Computed values

the gas-phase dissociative electron attachment e⁻ + InMe3(CO) → InMe3⁻ + CO was studied in ωB97M-V//ωB97X-D3(BJ) (remark: not checked against measurements), where its minimum energy thermochemically required for the reaction at 0 K equals -0.04 eV.
Interstitial Ta in monoclinic HfO2 (P21/c) (net spin 0 μB at charge +5 and 1 μB at charge +4) was studied in r2SCAN (remark: the same atoms are lower as another defect; an unsure charge correction; the host also self-traps holes; such energies were too low in their lab check), where its vertical emission energy for radiative hole capture at charge state +4 equals 0.63 eV and its vertical photoionization energy for hole emission from charge state +5 equals 2.40 eV.
Within transition-state theory on RPBE with r2SCAN+rVV10's prefactor, a single Mo adatom on 1 ML pseudomorphic Ta/W(110) (remark: not checked against measurements; the added element's arrangement is assumed) is found to have an adatom hop rate per path along the easy diffusion direction at 25 °C of 13000 s⁻¹, an adatom hop rate per path along the easy diffusion direction at 100 °C of 580000 s⁻¹, an adatom hop rate per path along the easy diffusion direction at 250 °C of 4.4e+07 s⁻¹ and an adatom hop rate per path along the easy diffusion direction at 400 °C of 4.9e+08 s⁻¹.
the formation of SnF₂(g) from 1/2 Sn₂F₄(s) (molecules joined by long bonds, space group C2/c, 4 formula units per primitive cell) was studied in PBE0-D4//rev-vdW-DF2 (remark: the same calculation in rev-vdW-DF2 missed its lab check on differences between like compounds), where its ΔE_sub (static, no vibrations) equals 174.5 kJ mol⁻¹ and its molar enthalpy of sublimation at T = 298 K equals 170.5 kJ mol⁻¹.
The reaction Ta(NMe2)5 → C10H29N5Ta* + H* (by C-H scission, with the H going to the surface's N; Ta(NMe2)5 = pentakis(dimethylamido)tantalum) on bare TiN(100) (1.16 nm² cell) was studied in r2SCAN+rVV10 (remark: crowded by its periodic images), where its H–N separation at the saddle point for the bond that forms equals 1.28 Å, its d_TS(C–H) of the bond cleaved in the reaction equals 1.52 Å and its lower bound on the magnitude of the imaginary vibrational frequency at the transition state equals 1357 cm⁻¹.
Within HSE06 on r2SCAN geometries, an O atom (neighbours Zn at 1.93 Å (which has 3 O), Zn at 1.95 Å (4 O), Zn at 2.00 Å (4 O), Zn at 2.00 Å (5 O); 2.51 Å from the defect) at interstitial H (charge 0; as H on metal; nearest metals Zn at 1.7 Å, Zn at 1.7 Å, Ga at 2.8 Å, Zn at 2.8 Å and Zn at 3.1 Å) in amorphous mixed oxide of indium, gallium and zinc in the atomic proportions 1:3:6 (remark: a learned potential made the glass; the structure isn't a minimum in HSE06; this form is never the stable one in HSE06) is found to have a one-third of the trace of the ¹⁷O hyperfine tensor of -23.7 MHz, a principal ¹⁷O hyperfine coupling constant of smallest magnitude of -5.3 MHz, a ¹⁷O hyperfine tensor eigenvalue of second-largest magnitude of -5.5 MHz and a principal ¹⁷O HFCC (largest in magnitude) of -60.2 MHz.
the reaction star-C4* → CCC* + C* on Al/Sc-terminated Al3Sc(111) (star-C4: three bare carbon atoms around a fourth) was studied in optB88-vdW//rev-vdW-DF2 (remark: not checked against measurements; an adsorbed atom has sunk below the surface), where its reaction energy with each species adsorbed separately equals -0.59 eV.
Within r2SCAN, a Ga dangling bond (backed by three N) with added O near the interface of SiO2 on the polar faces of GaN (0.6 Å into the GaN from interface 1, the Ga face, (0001), of GaN against SiO2) (remark: one site in one model; a metastable level in HSE06; a lower structure may be missing; the passivant also bonds to other atoms; the same calculation in HSE06 missed its lab check) is found to have a defect transition level (0/-1) above E_V of GaN of 0.44 eV.
Li on In's site in ZnInGaO4 (R3m) (ordered model, charge -2, no free-carrier scattering, 1e20 defects/cm³) was studied in r2SCAN + T-matrix and Boltzmann transport (remark: this method missed its lab check on dopants that give free carriers; the defect's scattering is probably a little low; the real, disordered material conducts heat much less well; rough, as an atom is too loosely held to be harmonic), where its lattice thermal conductivity perpendicular to the c axis at 300 K equals 20.8 W m-1 K-1 and its κ_L ∥ c at 300 K equals 16.9 W m-1 K-1.
N on O's site next to interstitial H in rutile GeO2 (P42/mnm) (charge +1, spin 1/2, about Cs symmetry, nucleus: O with 3 Ge at 1.89 to 1.92 Å and 1 H at 2.14 Å, 2.67 Å from the atom with the most spin, mean of 2 alike) was studied in PBEsol on HSE06 geometries, where its ¹⁷O A_iso equals -6.22 MHz, its A_dip(¹⁷O) (A∥ = A_iso + 2A_dip) equals -5.04 MHz, its ¹⁷O quadrupole coupling constant equals 7.38 MHz and its net unpaired spin inside the atomic Voronoi polyhedron equals 0.029 electrons.
Within PBE0-D3(BJ), gaseous Hf(NMe2)4(C2H4) is found to have a shortest Hf-N bond in the coordination sphere of the central atom of 2.028 Å, a d_max(Hf-N), center to ligand of 2.046 Å, a shortest Hf-C bond in the coordination sphere of the central atom of 4.258 Å, a d_max(Hf-C), center to ligand of 4.428 Å, an intrinsic atomic orbital charge on the central Hf of 1.37 e and a q_Bader(Hf), central atom of 2.45 e.
Within B2GP-PLYP-D3(BJ)//ωB97X-D3(BJ), the GeF₂⁻ + Br dissociation channel of electron attachment to an isolated GeF₂Br molecule (remark: not checked against measurements) is found to have a minimum energy thermochemically required for the reaction at 0 K of 0.36 eV.